With DFT-r2SCAN, we obtain for FeAsP (Pmn2₁, #31) (temp. 600 K) a lattice thermal conductivity within one 100 nm grain (a) of 17 W/(m K), a lattice thermal conductivity within one 100 nm grain (b) of 11 W/(m K) and a lattice thermal conductivity within one 100 nm grain (c) of 13 W/(m K).
With DFT-r2SCAN, we obtain for Cu2V2O7 (P-1) (at 300 K) a lattice thermal conductivity within one 100 nm grain (a) of 2.7 W/(m K), a lattice thermal conductivity within one 100 nm grain (b) of 1.8 W/(m K) and a lattice thermal conductivity within one 100 nm grain (c) of 2.1 W/(m K).
Calculations on FeRuTe₄ (P2/m, #10) (temp. 300 K) with DFT-r2SCAN yield a lattice thermal conductivity within one 100 nm grain (a) of 9.8 W/(m K), a lattice thermal conductivity within one 100 nm grain (b) of 11 W/(m K) and a lattice thermal conductivity within one 100 nm grain (c) of 8.7 W/(m K).
With DFT-r2SCAN, we obtain for Hg₂P₃Cl (C2/c, #15) (temp. 300 K) a lattice thermal conductivity within one 100 nm grain (a) of 1.4 W/(m K), a lattice thermal conductivity within one 100 nm grain (b) of 1.2 W/(m K) and a lattice thermal conductivity within one 100 nm grain (c) of 1.2 W/(m K).